Calculated properties

Calculations on LiLu4AlSe8 (F-43m, cubic) ((110)-plane biaxial strain: -1.2%) with DFT (PBEsol) yield a mass per unit volume of 6.513 g/cm3, a mean nearest-neighbour distance of 2.528 Å, a minimum first-shell distance around Lu of 2.698 Å, a distance from lutetium to the furthest atom in its first coordination sphere of 2.843 Å and a strain perpendicular to the (110) plane of 1.177 %.

With MACE-MPA-0 (machine-learned potential), we obtain for GeZrO4 (Cmmm, orthorhombic) a formation energy per atom of -2.56 eV per atom.